At the HSE06 level, cubic ScAlRh2 in Fm-3m shows a formation energy from the elements of -1.36 eV/atom. According to SevenNet-0 (machine-learned potential), monoclinic In2AlN3 in Pm has a formation energy from the elements of -0.38 eV/atom.